First-principles data

When a shorted capacitor of polar (Pca21) Hf0.5Zr0.5O2 (001) between Ti-ended TiN(111) electrodes (8 cation planes thick, ordered alloy, rock-salt TiN strained to fit the film, abrupt single-domain model, polarization counted from cubic fluorite, with Mo in place of the metal of the electrode's first plane at its top interface, at the bottom electrode) is calculated with PBEsol on r²SCAN+rVV10 geometries (remark: the same calculation in r2SCAN+rVV10 missed its lab check; includes any change in the interface's bonding), the electron barrier change ΔΦn upon polarization switching (away from the electrode minus toward it) is 0.49 eV.
When a polar orthorhombic Hf0.5Zr0.5O2(001) thin film (space group Pca2_1) with silicon-terminated CoSi2(001) top and bottom electrodes shorted together (8 cation planes thick, ordered alloy, fluorite-type CoSi2 strained to fit the film, abrupt single-domain model, polarization counted from cubic fluorite, with 1/2 F added for each outermost cation at its top interface, at the bottom electrode) is calculated with TASK on r²SCAN+rVV10 geometries (remark: the same calculation in r2SCAN+rVV10 missed its lab check; the electrode is strained by up to 5.1%; an electrode reconstructed; includes any change in the interface's bonding), the electron barrier change ΔΦn upon polarization switching (away from the electrode minus toward it) is -0.06 eV.
When a short-circuited Mo(110)/wurtzite Al0.67Sc0.33N(0001)/Mo(110) capacitor (8 cation planes thick, ordered alloy with zigzag chains of the rarer cation, bcc Mo strained to fit the film, abrupt single-domain model, with Nb in place of the metal of the electrode's first plane at its top interface, at the top electrode) is calculated with PBEsol on r²SCAN+rVV10 geometries (remark: the same calculation in r2SCAN+rVV10 missed its lab check; includes any change in the interface's bonding), the electron barrier change ΔΦn upon polarization switching (away from the electrode minus toward it) is -0.60 eV.
When a short-circuited Ru(0001)/HfO2(111)/Ru(0001) capacitor with a polar Pca2_1 film (6 cation planes thick, hcp Ru strained to fit the film, abrupt single-domain model, polarization counted from cubic fluorite, with 1 O removed for each outermost cation at its top interface, at the bottom electrode) is calculated with r²SCAN+rVV10 (remark: this method missed its lab check; includes any change in the interface's bonding), the electron barrier change ΔΦn upon polarization switching (away from the electrode minus toward it) is -0.33 eV and the effective charge-screening length l_eff is -0.046 Å.
We ran TASK on r²SCAN+rVV10 geometries on a shorted capacitor of polar (Pca21) ZrO2 (001) between Ag(111) electrodes (8 cation planes thick, fcc Ag strained to fit the film, abrupt single-domain model, polarization counted from cubic fluorite) (remark: the same calculation in r2SCAN+rVV10 missed its lab check; the electrode is strained by up to 5.3%; includes any change in the interface's bonding) and found that its electron barrier change ΔΦn upon polarization switching (away from the electrode minus toward it) is -0.04 eV.
When a short-circuited Mo(110)/ZrO2(001)/Mo(110) capacitor with a polar Pca2_1 film (8 cation planes thick, bcc Mo strained to fit the film, abrupt single-domain model, polarization counted from cubic fluorite, with 1/2 O removed and 1/2 F added for each outermost cation at its top interface, at the bottom electrode) is calculated with RPBE on r²SCAN+rVV10 geometries (remark: the same calculation in r2SCAN+rVV10 missed its lab check; includes any change in the interface's bonding), the electron barrier change ΔΦn upon polarization switching (away from the electrode minus toward it) is 0.02 eV.
We ran r²SCAN+rVV10 on a shorted capacitor of polar (Pca21) ZrO2 (001) between W(110) electrodes (8 cation planes thick, bcc W strained to fit the film, abrupt single-domain model, polarization counted from cubic fluorite, with 1/2 O removed and 1/2 N added for each outermost cation at its top interface, at the bottom electrode) (remark: this method missed its lab check; includes any change in the interface's bonding) and found that its electron barrier change ΔΦn upon polarization switching (away from the electrode minus toward it) is -0.36 eV and its effective charge-screening length l_eff is -0.029 Å.
We ran PBEsol on r²SCAN+rVV10 geometries on (001)-oriented polar orthorhombic Hf0.5Zr0.5O2 (space group Pca2_1) between short-circuited tantalum-terminated TaN(111) electrodes (8 cation planes thick, ordered alloy, rock-salt TaN strained to fit the film, abrupt single-domain model, polarization counted from cubic fluorite, with 1/2 N added for each outermost cation at its top interface, at the bottom electrode) (remark: the same calculation in r2SCAN+rVV10 missed its lab check; an electrode reconstructed; includes any change in the interface's bonding) and found that its electron barrier change ΔΦn upon polarization switching (away from the electrode minus toward it) is -0.68 eV.
When a metal-ferroelectric-metal stack of (111)-oriented Pca2_1 Hf0.5Zr0.5O2 and Pt(111) electrodes at zero bias (6 cation planes thick, ordered alloy, fcc Pt strained to fit the film, abrupt single-domain model, polarization counted from cubic fluorite, with La in place of all the outermost cations and 1/2 O removed for each outermost cation at its top interface, at the bottom electrode) is calculated with PBEsol with a finer k-mesh on r²SCAN+rVV10 geometries (remark: the same calculation in r2SCAN+rVV10 missed its lab check; an electrode reconstructed; includes any change in the interface's bonding), the electron barrier change ΔΦn upon polarization switching (away from the electrode minus toward it) is 0.09 eV.
When a short-circuited Al(111)/ZrO2(001)/Al(111) capacitor with a polar Pca2_1 film (sharp-interface monodomain model, 8 cation planes, fcc Al strained to the film's in-plane cell, cubic fluorite reference for P) is calculated with RPBE on r²SCAN+rVV10 geometries (remark: the same calculation in r2SCAN+rVV10 missed its lab check; the electrode is strained by up to 6.5%; includes any change in the interface's bonding), the electron barrier change ΔΦn upon polarization switching (away from the electrode minus toward it) is -0.23 eV.
When a shorted capacitor of wurtzite Al0.67Sc0.33N (0001) on Mo(110) and under Ru(0001) (8 cation planes thick, ordered alloy with zigzag chains of the rarer cation, bcc Mo and hcp Ru strained to fit the film, abrupt single-domain model, at the top electrode) is calculated with r²SCAN+rVV10 (remark: this method missed its lab check; includes any change in the interface's bonding), the electron barrier change ΔΦn upon polarization switching (away from the electrode minus toward it) is -0.03 eV and the effective charge-screening length l_eff is -0.001 Å.
When a shorted capacitor of polar (Pca21) ZrO2 (001) between Ti-ended TiN(111) electrodes (8 cation planes thick, rock-salt TiN strained to fit the film, abrupt single-domain model, polarization counted from cubic fluorite, with 1/2 O removed and 1/2 N added for each outermost cation at its top interface, at the bottom electrode) is calculated with RPBE on r²SCAN+rVV10 geometries (remark: the same calculation in r2SCAN+rVV10 missed its lab check; a band edge is near the Fermi level in r2SCAN+rVV10, so carriers may spill into the film; electrons in the film probably pin an interface's barrier; includes any change in the interface's bonding), the electron barrier change ΔΦn upon polarization switching (away from the electrode minus toward it) is 0.54 eV.
When the short-circuited V/PbZr0.5Ti0.5O3/V heterostructure (tetragonal P4mm film, all layers (001)-oriented) (17 cation planes thick, ending in PbO, ordered alloy, bcc V strained to fit the film, single domain) is calculated with RPBE on r²SCAN+rVV10 geometries (remark: the same calculation in r2SCAN+rVV10 missed its lab check; the electrode is strained by up to 5.3%; an interface reacted; includes any change in the interface's bonding), the electron barrier change ΔΦn upon polarization switching (away from the electrode minus toward it) is 0.35 eV.
When a short-circuited W(110)/Hf0.5Zr0.5O2(001)/W(110) capacitor with a polar Pca2_1 film (8 cation planes thick, ordered alloy, bcc W strained to fit the film, abrupt single-domain model, polarization counted from cubic fluorite, with 1/2 O added for each outermost cation at its top interface, at the top electrode) is calculated with RPBE on r²SCAN+rVV10 geometries (remark: the same calculation in r2SCAN+rVV10 missed its lab check; includes any change in the interface's bonding), the electron barrier change ΔΦn upon polarization switching (away from the electrode minus toward it) is 0.13 eV.
We ran PBEsol with a finer k-mesh on r²SCAN+rVV10 geometries on (0001)-oriented wurtzite-type Zn0.67Mg0.33O between Ru(0001) electrodes at zero bias (thickness: 8 cation planes, alloy ordering: zigzag chains of the minority cation, electrodes: hcp Ru strained to the film, model: abrupt, single-domain) (remark: the same calculation in r2SCAN+rVV10 missed its lab check; a band edge is near the Fermi level in r2SCAN+rVV10, so carriers may spill into the film; includes any change in the interface's bonding) and found that its electron barrier change ΔΦn upon polarization switching (away from the electrode minus toward it) is -0.91 eV.
We ran r²SCAN+rVV10 on a shorted capacitor of polar (Pca21) HfO2 (111) between Co(0001) electrodes (6 cation planes thick, hcp Co strained to fit the film, abrupt single-domain model, polarization counted from cubic fluorite) (remark: this method missed its lab check; an electrode reconstructed; includes any change in the interface's bonding) and found that its electron barrier change ΔΦn upon polarization switching (away from the electrode minus toward it) is -0.13 eV and its effective charge-screening length l_eff is -0.017 Å.
When a shorted capacitor of wurtzite Ga0.67Sc0.33N (0001) between Zr-ended ZrB2(0001) electrodes (8 cation planes thick, ordered alloy with zigzag chains of the rarer cation, AlB2-type ZrB2 strained to fit the film, single domain) is calculated with RPBE on r²SCAN+rVV10 geometries (remark: the same calculation in r2SCAN+rVV10 missed its lab check; an interface reacted; carriers spilled into the film in r2SCAN+rVV10, so barriers and fields reflect a pinned band edge, not the interface; includes any change in the interface's bonding), the electron barrier change ΔΦn upon polarization switching (away from the electrode minus toward it) is -1.77 eV.
We ran TASK on r²SCAN+rVV10 geometries on a shorted capacitor of polar (Pca21) Hf0.5Zr0.5O2 (001) between O-ended RuO2(100) electrodes (8 cation planes thick, ordered alloy, rutile RuO2 strained to fit the film, abrupt single-domain model, polarization counted from cubic fluorite, with 1/2 O removed and 1/2 F added for each outermost cation at its top interface, at the bottom electrode) (remark: the same calculation in r2SCAN+rVV10 missed its lab check; an electrode reconstructed; sensitive to spin; includes any change in the interface's bonding) and found that its electron barrier change ΔΦn upon polarization switching (away from the electrode minus toward it) is 1.75 eV.
When a RuAl(110)/Pca2_1-Hf0.5Zr0.5O2(001)/RuAl(110) heterostructure under short-circuit boundary conditions (8 cation planes thick, ordered alloy, CsCl-type RuAl strained to fit the film, abrupt single-domain model, polarization counted from cubic fluorite, with 1/2 O added for each outermost cation at its top interface, at the top electrode) is calculated with PBEsol with a finer k-mesh on r²SCAN+rVV10 geometries (remark: the same calculation in r2SCAN+rVV10 missed its lab check; includes any change in the interface's bonding), the electron barrier change ΔΦn upon polarization switching (away from the electrode minus toward it) is -0.05 eV.
We ran LDA on r²SCAN+rVV10 geometries on a short-circuited Ru(0001)/Hf0.5Zr0.5O2(111)/Ru(0001) capacitor with a polar Pca2_1 film (6 cation planes thick, ordered alloy, hcp Ru strained to fit the film, abrupt single-domain model, polarization counted from cubic fluorite, with Ge in place of all the outermost cations at its top interface, at the bottom electrode) (remark: the same calculation in r2SCAN+rVV10 missed its lab check; includes any change in the interface's bonding) and found that its electron barrier change ΔΦn upon polarization switching (away from the electrode minus toward it) is -0.19 eV.
When a short-circuited Re(0001)/HfO2(111)/Re(0001) capacitor with a polar Pca2_1 film (6 cation layers thick, hcp Re strained to match the film, abrupt interfaces, single domain, polarization relative to cubic fluorite) is calculated with LDA on r²SCAN+rVV10 geometries (remark: the same calculation in r2SCAN+rVV10 missed its lab check; includes any change in the interface's bonding), the electron barrier change ΔΦn upon polarization switching (away from the electrode minus toward it) is -0.17 eV.
When a shorted capacitor of wurtzite Al0.67Sc0.33N (0001) on Pt(111) and under Au(111) (8 cation planes thick, ordered alloy with zigzag chains of the rarer cation, fcc Pt and fcc Au strained to fit the film, abrupt single-domain model, at the bottom electrode) is calculated with PBEsol with a finer k-mesh on r²SCAN+rVV10 geometries (remark: the same calculation in r2SCAN+rVV10 missed its lab check; includes any change in the interface's bonding), the electron barrier change ΔΦn upon polarization switching (away from the electrode minus toward it) is -0.33 eV.
When the short-circuited Ag/PbZr0.5Ti0.5O3/Ag heterostructure (tetragonal P4mm film, all layers (001)-oriented) (16 cation planes thick, ending in (Zr,Ti)O2 below and PbO above, ordered alloy, fcc Ag strained to fit the film, single domain, at the top electrode) is calculated with RPBE on r²SCAN+rVV10 geometries (remark: the same calculation in r2SCAN+rVV10 missed its lab check; sensitive to the k-mesh; an interface reacted; a band edge may be pinned at the Fermi level; includes any change in the interface's bonding), the electron barrier change ΔΦn upon polarization switching (away from the electrode minus toward it) is 0.33 eV.
We ran PBEsol on r²SCAN+rVV10 geometries on a short-circuited metal-ferroelectric-metal stack of orthorhombic Pca2_1 HfO2(001) with NiO2-terminated LaNiO3(001) on both sides (8 cation planes, electrodes of cubic perovskite LaNiO3 strained to the film lattice, abrupt interfaces and one polar domain, P referenced to centrosymmetric cubic fluorite) (remark: the same calculation in r2SCAN+rVV10 missed its lab check; the electrode is strained by up to 6.6%; an electrode reconstructed; sensitive to spin; a band edge is near the Fermi level in r2SCAN+rVV10, so carriers may spill into the film; includes any change in the interface's bonding) and found that its electron barrier change ΔΦn upon polarization switching (away from the electrode minus toward it) is 0.03 eV.